First-principles data

Formula, Space group, Functional, Remark, Result
Ca2AgCd, P4/mmm, MS0, -, volume 27 Å³/atom
YPt₂Si₂, No. 139, DFT (r2SCAN), without LO-TO splitting, top optical phonon 435 cm-1